Simulation summary

According to TASK on r2SCAN geometries, SnO2 (P42/mnm) with P on 4.17% of the Sn sites (1.1×10²¹ cm⁻³) (periodic array of neutral dopants, at the undoped r2SCAN lattice, no spin-orbit coupling) (remark: not checked against measurements) has a shift on doping of the lowest level into which the valence band edge splits of -0.297 eV, a spectral weight of the lowest level into which the valence band edge splits of 11 %, a shift on doping of the second-lowest level into which the valence band edge splits of 0.122 eV and a spectral weight of the second-lowest level into which the valence band edge splits of 84 %.
At the PBEsol ΔSCF on r2SCAN+rVV10 geometries level, a Hf atom (bonded to 4 O, and to 2 O of the surface) of intact adsorbed Hf(OMe)4 on p(2×1)-O/Mo(110) (0.5 ML, threefold hollow) (areal coverage of 0.89 per square nanometer) (remark: its lab check passed, but had no case like this; its calibration, in a metal, may not carry over; less sure for a transition metal in a compound) shows a core-level Hf 4f7/2 binding energy (from the Fermi level, calibrated to one measured line) of 15.91 eV.
According to HSE06 on r2SCAN geometries, an O atom (bonded to 1 In, 1 Ga and 1 Zn; 3.71 Å from the defect) at interstitial H (charge -1; as a hydroxyl; nearest metals Ga at 2.4 Å, Ga at 2.5 Å, In at 2.6 Å, Zn at 3.0 Å and In at 3.1 Å) in amorphous In-Ga-Zn-O (In:Ga:Zn = 5:1:3) (remark: such values missed their lab check; a learned potential made the glass; it may ionize in a larger cell; metals trap two of the electrons, and in HSE06 such forms are almost never as stable as charge +1; includes a lasting rearrangement of the glass) has a quadrupole coupling C_Q of ¹⁷O of 4.39 MHz.
At the r2SCAN level, Pd on Hf's site in HfO2 (Pca21) (remark: this charge state isn't settled) shows a distance from the Pd atom to its nearest neighbour, O (charge -2) of 2.15 Å and a displacement of the Pd atom from the lattice site (charge -2) of 0.26 Å.